Calculated properties

When zinc metagermanate ilmenite is calculated with HSE06@PBE, the computed band gap Eg is 3.86 eV.